Computed values

We ran HSE06 on the (110) surface of SrLaCoO4 [I4mm] (ending in half a plane of O over SrLaCoO2, from the bulk band edges) and found that its ionization potential is 6.43 eV.
When the (100) surface of Ba6Fe8S15 [I4/m] (terminated by half a layer of Ba, with 2 S beneath, from the bulk band edges) is calculated with r²SCAN, the ionization potential is 4.22 eV.